DFT results

We ran r2SCAN+rVV10 on phosphorene on SnS2 (remark: unreliable, as it has next to no gap) and found that its binding energy is 15.6 meV/Å², its spacing is 3.41 Å and its interface dipole is -0.113 eV.

We ran r2SCAN+rVV10 on a HfSe<sub>2</sub>/MoTeS heterobilayer and found that its binding energy is 15.6 meV/Å², its spacing is 3.38 Å and its interface dipole is -0.0353 eV.

When a HfNI/MoTeSe heterobilayer is calculated with r2SCAN+rVV10, the binding energy is 16.6 meV/Å², the spacing is 3.61 Å and the interface dipole is -0.132 eV.

When a PtTe<sub>2</sub>/HfSe<sub>2</sub> heterobilayer is calculated with r2SCAN+rVV10 (remark: unreliable, as it has next to no gap), the binding energy is 14.5 meV/Å², the spacing is 3.57 Å and the interface dipole is -0.150 eV.